CsTlF2 (space group C2/m); r2SCAN; average Bader charge of Cs: 0.89 e; average Bader charge of Tl: 0.78 e; average Bader charge of F: -0.83 e
VPd12Cu3 (space group P4/mmm); r2SCAN; average Bader charge of V: 1.31 e; average Bader charge of Pd: -0.18 e; average Bader charge of Cu: 0.30 e
C14H10N2O6V (space group P-1); r2SCAN+rVV10; average Bader charge of N: -1.35 e; average Bader charge of H: 0.21 e; average Bader charge of V: 2.09 e; average Bader charge of C: 0.39 e; average Bader charge of O: -1.17 e
BiRhO3 (space group R3c); r2SCAN; average Bader charge of Bi: 1.96 e; average Bader charge of Rh: 1.32 e; average Bader charge of O: -1.09 e
WFe2Pt3 (space group P4/mmm); r2SCAN; average Bader charge of W: 0.92 e; average Bader charge of Fe: 0.74 e; average Bader charge of Pt: -0.80 e
Sc2RuAl4Ge2 (space group I4/mmm); r2SCAN; average Bader charge of Sc: 1.50 e; average Bader charge of Ru: -5.01 e; average Bader charge of Al: 1.56 e; average Bader charge of Ge: -2.10 e
CaLa4Bi5 (space group Immm); r2SCAN+rVV10; average Bader charge of Ca: 1.41 e; average Bader charge of La: 1.54 e; average Bader charge of Bi: -1.52 e
Ca5PdAu2 (space group Pbam); r2SCAN; average Bader charge of Ca: 1.30 e; average Bader charge of Pd: -2.36 e; average Bader charge of Au: -2.08 e
La4MgIn12 (space group Im-3m); r2SCAN; average Bader charge of La: 1.33 e; average Bader charge of Mg: 1.46 e; average Bader charge of In: -0.56 e
Ba3CrPu2O9 (space group P3m1); r2SCAN+U; average Bader charge of Ba: 1.58 e; average Bader charge of Cr: 1.88 e; average Bader charge of Pu: 2.46 e; average Bader charge of O: -1.28 e
RbTl2F8 (space group C2/m); r2SCAN; average Bader charge of Rb: 0.93 e; average Bader charge of Tl: 1.99 e; average Bader charge of F: -0.61 e
Ca5Zn2Al (space group I4/mcm); r2SCAN; average Bader charge of Ca: 1.26 e; average Bader charge of Zn: -1.67 e; average Bader charge of Al: -2.97 e
C12H13NO8 (space group P-1); r2SCAN+rVV10; average Bader charge of C: 0.60 e; average Bader charge of H: 0.30 e; average Bader charge of O: -1.24 e; average Bader charge of N: -1.13 e
AgTeS2O8 (space group C2/m); r2SCAN+rVV10; average Bader charge of Ag: 0.81 e; average Bader charge of Te: 1.96 e; average Bader charge of S: 4.01 e; average Bader charge of O: -1.35 e
SrCu2Ge2 (space group P4/nmm); r2SCAN; average Bader charge of Sr: 1.37 e; average Bader charge of Cu: -0.24 e; average Bader charge of Ge: -0.45 e
C11H13Cl2N3O8 (space group P21); r2SCAN+rVV10; average Bader charge of C: 0.27 e; average Bader charge of H: 0.22 e; average Bader charge of O: -1.05 e; average Bader charge of N: -1.34 e; average Bader charge of Cl: 3.30 e
Na3ThPu2Se6 (space group C2/m); r2SCAN+rVV10; average Bader charge of Na: 0.86 e; average Bader charge of Th: 2.20 e; average Bader charge of Pu: 1.60 e; average Bader charge of Se: -1.33 e
SrZn2In3 (space group C2/m); r2SCAN; average Bader charge of Sr: 1.37 e; average Bader charge of Zn: -0.38 e; average Bader charge of In: -0.20 e
LaMg7Ag5 (space group Imm2); r2SCAN; average Bader charge of La: 1.19 e; average Bader charge of Mg: 1.19 e; average Bader charge of Ag: -1.87 e
Er3Ag3Ga8 (space group Immm); r2SCAN; average Bader charge of Er: 1.55 e; average Bader charge of Ag: -0.44 e; average Bader charge of Ga: -0.41 e
CaAg3F6 (space group Cmmm); r2SCAN; average Bader charge of Ag: 0.92 e; average Bader charge of Ca: 1.70 e; average Bader charge of F: -0.74 e
V14MoRh (space group P4/mmm); r2SCAN; average Bader charge of V: 0.21 e; average Bader charge of Mo: -1.11 e; average Bader charge of Rh: -1.83 e
LaMgSnBi (space group Pmmm); r2SCAN+rVV10; average Bader charge of La: 1.26 e; average Bader charge of Mg: 1.21 e; average Bader charge of Sn: -1.20 e; average Bader charge of Bi: -1.27 e
Y3RuSn3 (space group C2/m); r2SCAN; average Bader charge of Y: 1.59 e; average Bader charge of Ru: -1.43 e; average Bader charge of Sn: -1.12 e
C14H9Cl2NO (space group P21); r2SCAN+rVV10; average Bader charge of C: 0.17 e; average Bader charge of H: 0.08 e; average Bader charge of O: -1.23 e; average Bader charge of N: -1.33 e; average Bader charge of Cl: -0.22 e
Pd3(AsO4)2 (space group P-1); r2SCAN; average Bader charge of Pd: 1.02 e; average Bader charge of As: 2.78 e; average Bader charge of O: -1.08 e
Ca2OsIO6 (space group C2/m); r2SCAN; average Bader charge of Ca: 1.63 e; average Bader charge of Os: 2.75 e; average Bader charge of I: 0.57 e; average Bader charge of O: -1.10 e
BaSrZnSe3 (space group Pnma); r2SCAN+rVV10; average Bader charge of Ba: 1.44 e; average Bader charge of Sr: 1.52 e; average Bader charge of Zn: 0.74 e; average Bader charge of Se: -1.23 e
SrCu4Si2 (space group I4/mcm); r2SCAN; average Bader charge of Sr: 1.33 e; average Bader charge of Cu: -0.19 e; average Bader charge of Si: -0.29 e
LaNiCuGa (space group R3m); r2SCAN; average Bader charge of La: 1.39 e; average Bader charge of Ni: -0.66 e; average Bader charge of Cu: -0.51 e; average Bader charge of Ga: -0.22 e
BaZn2Ge2 (space group P4/nmm); r2SCAN; average Bader charge of Ba: 1.24 e; average Bader charge of Zn: 0.10 e; average Bader charge of Ge: -0.71 e
Ti6MnGe2 (space group P-62m); r2SCAN; average Bader charge of Ti: 1.03 e; average Bader charge of Mn: -2.32 e; average Bader charge of Ge: -1.93 e